a-SiO2 slab with 4.1 surface OH per nm², tricarbonyl(trimethylenemethane)ruthenium adsorbed on a full inhibitor layer of (tert-butyl)(dimethylamino)dimethylsilane (bound by SiMe2(tBu)(NMe2) + H* → SiC6H15* + C2H7N; 2.1 per nm²), less one molecule per cell,, surface cell area 1.45 nm² by r2SCAN+rVV10 (remark: one patch of a glass that a learned potential made; the slab has a lower form) -> d_min(H_molecule–Si_surface) 2.91 Å, precursor Ru height relative to the top of the undisturbed layer (highest heavy atom) -0.6 Å, sum of the Bader net atomic charges over the adsorbed molecule -0.01 e